Computed values

With RPBE, we obtain for a Pd3S4(211) slab [Fd-3m] a work function of 5.1 eV.
With r2SCAN, we obtain for the (10-11) surface of Nb2W3Mo2 [R-3m] a work function of 3.7 eV.
With r2SCAN, we obtain for the (10-17) surface of Mg4Ag5In [R-3m] a work function of 4.0 eV.
Calculations on the (310) surface of Mg3GaN [Pm-3m] with r2SCAN yield a work function of 3.6 eV.